DFT results

At the r2SCAN with spin–orbit coupling level, NiPd₈Pt₂ (C2/m) shows an orbital moments (spins along [−0.29 0 1], Ni) of 0.076 μB, an orbital moments (spins along [−0.29 0 1], Pt) of 0.140 μB and an orbital moments (spins along b, Ni) of 0.081 μB.
According to r2SCAN with spin–orbit coupling, IrNi₃Rh₄ (C2/m) has an orbital moments (spins along [−0.84 0 1], Ir) of -0.005 μB and an orbital moments (spins along b, Ir) of -0.020 μB.
According to r2SCAN with spin–orbit coupling, Ca3EuI8 (R-3m) has an orbital moments (spins along c, Eu) of -0.006 μB and an orbital moments (spins along a, Eu) of -0.005 μB.
At the r2SCAN with spin–orbit coupling level, thiospinel MnS₄Sc₂ shows an orbital moments (spins along [011], Mn) of 0.004 μB and an orbital moments (spins along a, Mn) of 0.004 μB.